r2SCAN with spin–orbit coupling predicts that holes in Mg3ZnO4 (space group Cmmm) has a thermoelectric power (TEP) at 600 K with doping of 1e+18 per cubic centimetre of 907 μV K⁻¹, a thermoelectric power (TEP) at 600 K with doping of 1e+19 per cubic centimetre of 708 μV K⁻¹, a thermoelectric power (TEP) at 600 K with doping of 1e+20 per cubic centimetre of 510 μV K⁻¹ and a thermoelectric power (TEP) at 600 K with doping of 1e+21 per cubic centimetre of 311 μV K⁻¹. r2SCAN with spin–orbit coupling predicts that holes in Bi2O3 (space group Pbcn) has a thermoelectric power (TEP) at 600 K with doping of 1e+18 per cubic centimetre of 718 μV K⁻¹, a thermoelectric power (TEP) at 600 K with doping of 1e+19 per cubic centimetre of 520 μV K⁻¹, a thermoelectric power (TEP) at 600 K with doping of 1e+20 per cubic centimetre of 322 μV K⁻¹ and a thermoelectric power (TEP) at 600 K with doping of 1e+21 per cubic centimetre of 134 μV K⁻¹. HSE06 with spin–orbit coupling predicts that electrons in Mg2Sn2As3P (space group C2) has a thermoelectric power (TEP) at 600 K with doping of 1e+18 per cubic centimetre of -313 μV K⁻¹, a thermoelectric power (TEP) at 600 K with doping of 1e+19 per cubic centimetre of -140 μV K⁻¹ and a thermoelectric power (TEP) at 600 K with doping of 1e+20 per cubic centimetre of -81 μV K⁻¹. HSE06 with spin–orbit coupling predicts that electrons as charge carriers in SnHgAg2TeS3 (space group No. 8) has a thermoelectric power (TEP) at 600 K with doping of 1e+18 per cubic centimetre of -321 μV K⁻¹, a thermoelectric power (TEP) at 600 K with doping of 1e+19 per cubic centimetre of -146 μV K⁻¹ and a thermoelectric power (TEP) at 600 K with doping of 1e+20 per cubic centimetre of -50 μV K⁻¹.